Calculated properties

Task: estimate the HSE06 result for the (N(O)–Sn(Ga)) defect complex in InGaZnO4 [P2/m, monoclinic] (ordered cation arrangement, at the O site with 2 Ga and 2 Zn nearest neighbours, mean distance 2.03 Å, net magnetization 1 μB in charge state +1 and 0 μB in charge state 0, metastable structure in charge state 0) (remark: such barriers missed their lab check, and real ones can be far lower).
Answer: classical barrier for electron capture at charge state +1 (configuration-coordinate diagram) 0.06 eV, Marcus electron-capture barrier, q = +1 0.09 eV, classical activation energy for hole capture at charge 0, from the CC diagram 0.07 eV and E_b (Marcus), hole capture, q = 0 0.02 eV

Q: What does r²SCAN+rVV10 give for polar orthorhombic ZrO2 (space group 29) with cation-site Nd at 6.25% and compensating O vacancies on 1.56% of the O sublattice (Zr30Nd2O63 SQS (one configuration), (001) film strained biaxially by 0%, collective polarization reversal, anions crossing the cation planes, Pbcm-mediated) (remark: 4f levels left out)?
A: The volume per cation site (TS) is 33.76 Å^3 and the theoretical energy gap (at the transition state) is 3.8 eV.

Q: What does HSE06 give for the (Mg(Ga)–Zn(Ga)) defect complex in wurtzite GaN (most stable geometry for each charge state) (remark: its two charges lie on unlike sites or axes; not checked against measurements)?
A: The ε(0/-1) − E_VBM at ΔV/V = -1.5% (hydrostatic) is 0.274 eV, the ε(0/-1) − E_VBM at ΔV/V = +1.5% (hydrostatic) is 0.266 eV, the defect level E(0/-1) − E_v, (001) biaxial strain of -2% is 0.184 eV, the defect level E(0/-1) − E_v, (001) biaxial strain of +2% is 0.255 eV, the CTL (0/-1) from the valence band edge at -1% strain, [100] uniaxial loading, most favourable orientation is 0.199 eV and the CTL (0/-1) from the valence band edge at +1% strain, [100] uniaxial loading, most favourable orientation is 0.250 eV.

Task: estimate the DLPNO-CCSD(T)/CBS//B3LYP-D4 plus ωB97M-V/SMD solvation result for Si–C bond scission by water in the low-k SiOCH cluster model Si(OH)3–CH3 under aqueous conditions (cluster-continuum, 1 added explicit waters, pure H2O, direct pathway without adduct intermediate) (remark: this method missed its lab check; the change with temperature is unreliable).
Answer: log10 k (Eyring, per bond, k in s⁻¹, 80 °C, pure water) -20.2 and log10 k (Eyring, per bond, k in s⁻¹, 160 °C, pure water) -15.4

Q: What does HSE06 give for the (Ga(Mg)–Sc(Mg)) defect complex in rocksalt MgO (charge -1, spin 1/2, about C2v symmetry, nucleus: O with 5 Mg at 1.96 to 2.15 Å, 3.64 Å from the atom with the most spin, mean of 2 alike)?
A: The isotropic hyperfine parameter a for ¹⁷O is -21.7 MHz, the A_dip(¹⁷O) (A∥ = A_iso + 2A_dip) is -2.76 MHz, the electric quadrupole interaction constant eQV_zz/h of O-17 is 1.17 MHz, the asymmetry parameter η is 0.10, the N↑ − N↓ in the atom's Voronoi cell is 0.017 electrons and the spin-up minus spin-down s occupation in the atom's PAW sphere is 0.002 electrons.

Q: What does PBEsol give for the band of the Si-O stretch of O bonded to Hf and Si (the lower in wavenumber of 2 such; one mode per cell) at the reacting site after the step (O)2Hf(NEtMe)2* + H2O → (O)2Hf(NEtMe)(OH)* + HNEtMe (earlier: Hf(NEtMe)4 binds at O-H and loses NEtMe as HNEtMe, then the grafted group loses NEtMe as HNEtMe to another O-H) on OH-terminated amorphous SiO2 (4.1 OH nm⁻²) (1.5 nm² supercell) (remark: such values missed their lab check in r2SCAN+rVV10; one small patch, and a learned potential made the glass; the product may have lower forms)?
A: The harmonic frequency is 970 cm⁻¹.

Q: What does r²SCAN on r²SCAN+rVV10 geometries give for intact adsorbed hexafluoroacetylacetone (enol) on hydroxylated monoclinic HfO2(001), with 7.6 bridging OH per nm² (coverage 0.95 per nm²) (remark: at best metastable, as a reacted form is lower)?
A: The adsorbate-induced VL shift vs. the surface before adsorption is 0.16 eV.

Q: What does ωB97X-D3(BJ) give for gaseous Ru(PF3)5⁺ (doublet, cation of: pentakis(trifluorophosphine)ruthenium)?
A: The Hirshfeld charge on Ru is 0.00 e, the least positive Hirshfeld charge on one trifluorophosphine ligand is 0.16 e, the most positive Hirshfeld charge on one trifluorophosphine ligand is 0.21 e, the Hirshfeld atomic spin population of ruthenium is 0.60, the lowest Hirshfeld spin population on one trifluorophosphine ligand is 0.07 and the highest Hirshfeld spin population on one trifluorophosphine ligand is 0.09.

Task: estimate the optB88-vdW//rev-vdW-DF2 result for the reaction Co(acac)2(g) + BH3(g) → Co(s) + BH2OC(CH3)(CHC(CH3)(O))(g) + 2 C2H4(g) + CO2(g) (acac: acetylacetonate) (remark: this method missed its lab check, putting depositions too far uphill).
Answer: ΔE_rxn (electronic) -0.98 eV, free energy change of the reaction at 200 °C, 1 bar of each gas -2.53 eV, free energy change of the reaction at 300 °C, 1 bar of each gas -2.84 eV and free energy change of the reaction at 400 °C, 1 bar of each gas -3.14 eV

Q: What does binary-encounter-Bethe (BEB) theory on G0W0 levels//ωB97X-D3(BJ) give for gaseous Sc(OH)3 (name: trihydroxoscandium) (remark: not checked against measurements)?
A: The maximum total EI cross section is 10.2 Å² and the peak position of the electron-impact ionization cross section is 88 eV.

Q: What does r²SCAN+rVV10//rev-vdW-DF2 give for Ir(hexafluoroacetylacetonate)* + O* → Ir* + CF3C(O)2CHC(CF3)O* on Ir(100) (hfac: hexafluoroacetylacetonate) (remark: the same calculation in rev-vdW-DF2 missed its lab check; only an estimate, as no saddle converged)?
A: The E_act vs. separately adsorbed reactants is 1.60 eV.

Q: What does HSE06 give for Re on Zn's site in MgZnO2 [Pmc21] (an ordered alloy)?
A: The lower limit of the stable charge states is 0.00 e.

Task: estimate the RPBE//r²SCAN+rVV10 result for the etch step *AlCl + Cl2(g) → *AlCl-Cl + Cl (on 1 Al), where Cl is shared with Al (Cl2 splitting its Cl-Cl bond; once the site has reacted with 1 Cl2) on pristine AlN(10-10) (0.93 nm² supercell) (remark: not checked against measurements; the product is barely a minimum).
Answer: ΔE (separated reactants → product) -2.03 eV

Task: estimate the LC-ωPBE-D3(BJ)/SMD//B3LYP-D4 result for the aqueous Si-Si cleavage reaction between HF and the SiH2(SiH3)-SiH3 cluster model of silicon (extra explicit waters: 6, etchant: 1 M, mechanism: associative) (remark: this method missed its lab check).
Answer: free energy of the pre-reaction complex with respect to the isolated reactants at 25 °C 28.7 kJ mol⁻¹, Gibbs energy change at 25 °C on going from the separated reactants to transition state 1 (Si-F formation accompanied by 2 H transfers) 88.0 kJ mol⁻¹, Gibbs free energy of the intermediate (adduct) relative to the separated reactants at 25 °C 81.5 kJ mol⁻¹, Gibbs free energy of TS2 (Si–Si cleavage and H transfer) relative to the separated reactants at 25 °C 118.3 kJ mol⁻¹ and G(product complex) − G(separated reactants) at 25 °C -33.0 kJ mol⁻¹

Task: estimate the r²SCAN on HSE06 geometries result for the (C(Ge)–V(Ge)) defect complex in diamond-cubic Ge (at the measured lattice, charge -3, spin 1/2, about Cs symmetry, nucleus: Ge with 3 Ge at 2.50 to 2.51 Å, 4.12 Å from the atom with the most spin, mean of 2 alike).
Answer: N↑ − N↓ in the atom's Voronoi cell 0.009 electrons

Task: estimate the HSE06 result for the (Al(C)–Be(C)) defect complex in diamond (C) (most stable geometry for each charge state).
Answer: ε(+1/0) − E_VBM at ΔV/V = -1.5% (hydrostatic) 0.543 eV, ε(+1/0) − E_VBM at ΔV/V = +1.5% (hydrostatic) 0.528 eV, charge transition level ε(+1/0) relative to the VBM at -2% biaxial strain in the (001) plane, most favorable defect orientation 0.305 eV, charge transition level ε(+1/0) relative to the VBM at +2% biaxial strain in the (001) plane, most favorable defect orientation 0.187 eV, CTL (+1/0) from the valence band edge at -1% strain, [110] uniaxial loading, most favourable orientation 0.470 eV and CTL (+1/0) from the valence band edge at +1% strain, [110] uniaxial loading, most favourable orientation 0.411 eV